C10H10N2O2S (space group Cc, monoclinic); r2SCAN+rVV10; band gap pressure coefficient: -96.7 meV/GPa; theoretical bandgap volume deformation potential α_V: 1.05 eV; theoretical direct-gap volume deformation potential a_V: 1.05 eV; K: 10.9 GPa
F2 H5 N1 (space group Pmna, orthorhombic); r2SCAN+rVV10; band gap pressure coefficient: 84.0 meV/GPa; theoretical bandgap volume deformation potential α_V: -2.39 eV; theoretical direct-gap volume deformation potential a_V: -2.91 eV; K: 28.5 GPa
NiSi3P4 (space group I-42m); r²SCAN; band gap pressure coefficient: -3.1 meV/GPa; theoretical bandgap volume deformation potential α_V: 0.36 eV; theoretical direct-gap volume deformation potential a_V: -0.65 eV; K: 116 GPa
SrCaTeSe (space group R3m); r2SCAN+rVV10; band gap pressure coefficient: -62.6 meV/GPa; theoretical bandgap volume deformation potential α_V: 2.75 eV; theoretical direct-gap volume deformation potential a_V: 1.67 eV; K: 43.9 GPa
rhombohedral yttrium oxyfluoride; r²SCAN; band gap pressure coefficient: 13.1 meV/GPa; theoretical bandgap volume deformation potential α_V: -1.92 eV; theoretical direct-gap volume deformation potential a_V: -1.92 eV; K: 146 GPa
BaCu2ZrS4 (space group I222); r²SCAN; band gap pressure coefficient: -120 meV/GPa; theoretical bandgap volume deformation potential α_V: 3.88 eV; theoretical direct-gap volume deformation potential a_V: 2.25 eV; K: 32.5 GPa
T′-neodymium cuprate; r²SCAN (remark: 4f levels left out; 4f moments left out); band gap pressure coefficient: 3.1 meV/GPa; theoretical bandgap volume deformation potential α_V: -0.46 eV; theoretical direct-gap volume deformation potential a_V: -0.24 eV; logarithmic derivative of the magnetic moment with respect to volume: 0.12; K: 147 GPa
KAuBr2Cl2 (space group C2/c); r2SCAN+rVV10; band gap pressure coefficient: -71.6 meV/GPa; theoretical bandgap volume deformation potential α_V: 1.20 eV; theoretical direct-gap volume deformation potential a_V: 0.72 eV; K: 16.8 GPa
MgB3O3(OH)5·5H2O (space group P-1); r2SCAN+rVV10; band gap pressure coefficient: 123 meV/GPa; theoretical bandgap volume deformation potential α_V: -5.33 eV; theoretical direct-gap volume deformation potential a_V: -5.83 eV; K: 43.2 GPa
Bi4 Th3 (space group I-43d, cubic); r2SCAN+rVV10; band gap pressure coefficient: -16.6 meV/GPa; theoretical bandgap volume deformation potential α_V: 1.28 eV; theoretical direct-gap volume deformation potential a_V: 0.22 eV; K: 76.9 GPa
O1 S1 Ti1 (space group P21/m, monoclinic); r2SCAN+rVV10; band gap pressure coefficient: -16.8 meV/GPa; theoretical bandgap volume deformation potential α_V: 0.53 eV; theoretical direct-gap volume deformation potential a_V: -0.07 eV; K: 31.4 GPa
C2H8B2F6LiNO (space group Cmcm, orthorhombic); r2SCAN+rVV10; band gap pressure coefficient: 152 meV/GPa; theoretical bandgap volume deformation potential α_V: -2.82 eV; theoretical direct-gap volume deformation potential a_V: -2.82 eV; K: 18.5 GPa
Mn1 O8 P2 Pb1 (space group C2/m, monoclinic); r2SCAN+U; band gap pressure coefficient: 52.5 meV/GPa; theoretical bandgap volume deformation potential α_V: -3.88 eV; theoretical direct-gap volume deformation potential a_V: -3.30 eV; logarithmic derivative of the magnetic moment with respect to volume: 0.25; K: 74.1 GPa
AgTiO(AsO4) (space group C2/c); r²SCAN; band gap pressure coefficient: -25.9 meV/GPa; theoretical bandgap volume deformation potential α_V: 2.68 eV; theoretical direct-gap volume deformation potential a_V: 2.04 eV; K: 103 GPa
DyBi2O4Br (space group P4/mmm); r²SCAN (remark: 4f levels left out); band gap pressure coefficient: -37.1 meV/GPa; theoretical bandgap volume deformation potential α_V: 2.49 eV; theoretical direct-gap volume deformation potential a_V: 1.74 eV; K: 67.0 GPa
Br6 O1 Sr4 (space group P63mc, hexagonal); r2SCAN+rVV10; band gap pressure coefficient: 114 meV/GPa; theoretical bandgap volume deformation potential α_V: -4.07 eV; theoretical direct-gap volume deformation potential a_V: -4.02 eV; K: 35.8 GPa
Mg2VO3 (space group P-3m1); r2SCAN+U; band gap pressure coefficient: 36.8 meV/GPa; theoretical bandgap volume deformation potential α_V: -6.32 eV; theoretical direct-gap volume deformation potential a_V: -6.80 eV; logarithmic derivative of the magnetic moment with respect to volume: 0.30; K: 172 GPa
In1 P1 S1 Zn1 (space group R3m, rhombohedral); r²SCAN; band gap pressure coefficient: 31.2 meV/GPa; theoretical bandgap volume deformation potential α_V: -2.16 eV; theoretical direct-gap volume deformation potential a_V: -2.16 eV; K: 69.2 GPa
ordered TlTe0.5S1.5 (space group Pnma, orthorhombic); r2SCAN+rVV10; band gap pressure coefficient: -94.4 meV/GPa; theoretical bandgap volume deformation potential α_V: 2.07 eV; theoretical direct-gap volume deformation potential a_V: 1.53 eV; K: 22.0 GPa
B5 F3 Ga6 O15 (space group P63/m, hexagonal); r²SCAN; band gap pressure coefficient: 60.2 meV/GPa; theoretical bandgap volume deformation potential α_V: -9.15 eV; theoretical direct-gap volume deformation potential a_V: -9.12 eV; K: 152 GPa
beta-lithium stannate; r²SCAN; band gap pressure coefficient: 47.2 meV/GPa; theoretical bandgap volume deformation potential α_V: -4.55 eV; theoretical direct-gap volume deformation potential a_V: -4.55 eV; K: 96.4 GPa
O7 Pb4 Rb2 (space group P-1, triclinic); r²SCAN; band gap pressure coefficient: 27.8 meV/GPa; theoretical bandgap volume deformation potential α_V: -1.04 eV; theoretical direct-gap volume deformation potential a_V: -1.01 eV; K: 37.5 GPa
Ba2 Ca1 Cu2 O6 Zn1 (space group P4/mmm, tetragonal); r²SCAN; band gap pressure coefficient: 3.2 meV/GPa; theoretical bandgap volume deformation potential α_V: -0.27 eV; theoretical direct-gap volume deformation potential a_V: -1.59 eV; logarithmic derivative of the magnetic moment with respect to volume: 0.17; K: 85.0 GPa
Ag2 Ba1 F8 Ir1 (space group P2/m, monoclinic); r²SCAN; band gap pressure coefficient: -57.4 meV/GPa; theoretical bandgap volume deformation potential α_V: 2.20 eV; theoretical direct-gap volume deformation potential a_V: 2.21 eV; logarithmic derivative of the magnetic moment with respect to volume: 0.46; K: 38.3 GPa
KCu2NbSe4 (space group Ama2); r2SCAN+rVV10; band gap pressure coefficient: -34.1 meV/GPa; theoretical bandgap volume deformation potential α_V: 0.90 eV; theoretical direct-gap volume deformation potential a_V: 0.71 eV; K: 26.3 GPa
La3FeGaS7 (space group P63); r²SCAN; band gap pressure coefficient: -8.2 meV/GPa; theoretical bandgap volume deformation potential α_V: 0.48 eV; theoretical direct-gap volume deformation potential a_V: 0.29 eV; logarithmic derivative of the magnetic moment with respect to volume: 0.19; K: 58.1 GPa
ordered LiTe0.5S1.5 (space group P21/c, monoclinic); r²SCAN; band gap pressure coefficient: -202 meV/GPa; theoretical bandgap volume deformation potential α_V: 5.15 eV; theoretical direct-gap volume deformation potential a_V: 5.10 eV; K: 25.6 GPa
O7 P2 V1 Zn1 (space group P-1, triclinic); r2SCAN+U; band gap pressure coefficient: -3.8 meV/GPa; theoretical bandgap volume deformation potential α_V: 0.48 eV; theoretical direct-gap volume deformation potential a_V: 0.73 eV; logarithmic derivative of the magnetic moment with respect to volume: 0.06; K: 125 GPa
ordered Mg0.8Hg0.2S (space group R3m, rhombohedral); r²SCAN; band gap pressure coefficient: 41.9 meV/GPa; theoretical bandgap volume deformation potential α_V: -2.49 eV; theoretical direct-gap volume deformation potential a_V: -2.49 eV; K: 59.4 GPa
Mn1 O1 Sb1 Sm1 (space group P4/nmm, tetragonal); r²SCAN (remark: 4f levels left out; 4f moments left out); band gap pressure coefficient: -7.7 meV/GPa; theoretical bandgap volume deformation potential α_V: 0.53 eV; theoretical direct-gap volume deformation potential a_V: 0.91 eV; logarithmic derivative of the magnetic moment with respect to volume: 0.32; K: 68.6 GPa
Ho1 Na3 O7 Si2 (space group P63/m, hexagonal); r²SCAN (remark: 4f levels left out); band gap pressure coefficient: 60.5 meV/GPa; theoretical bandgap volume deformation potential α_V: -4.70 eV; theoretical direct-gap volume deformation potential a_V: -4.50 eV; K: 77.7 GPa
C13H13NO (space group P-1, triclinic); r2SCAN+rVV10; band gap pressure coefficient: -137 meV/GPa; theoretical bandgap volume deformation potential α_V: 1.70 eV; theoretical direct-gap volume deformation potential a_V: 1.81 eV; K: 12.5 GPa